First-principles data

Crystal & Space group & Case & Functional & Calculated minimum vertical band gap [eV] & observed \\
\hline
BiSbSTe2 & R3m, No. 160 & - & HSE06@PBE & 0.201 & - \\
InGaO3 II (10-10) & - & 5.8 Å thick & DFT (PBEsol) & 1.369 & bulk InGaO3 (β-Ga2O3 type, C2/m): band gap 3.3 eV (approximate) \\
ordered Ga0.75Al0.25As (010) & Cm, No. 8 & 4.1 Å thick & HSE06@PBE & 2.538 & Ga0.75Al0.25As (alloy, F-43m): band gap 1.81 eV (film, 300 K, direct, reflectivity) \\
ordered Sc0.5Al0.5N & R-3m, No. 166 & - & DFT (PBEsol) & 2.485 & - \\